{"compound": "β-Si3N4(0001) with 6.0 F and 6.0 NH per nm²", "system": "ligand transfer F* + GeCl4 → Cl* + GeFCl3, which hands Cl to a top Si atom (originally bonded to 3 N and 1 F), 1.50 nm² cell", "method": "HSE06-D3(BJ)//r²SCAN+rVV10", "remark": "r2SCAN+rVV10 missed its lab check on barriers", "E(TS) − E(adsorbed state) [eV]": 2.58, "ETS relative to the separated reactants [eV]": 2.10, "reverse barrier from the adsorbed products [eV]": 1.96, "overall barrier height with desorption, max(Ej − Ei) for state j after state i [eV]": 2.58}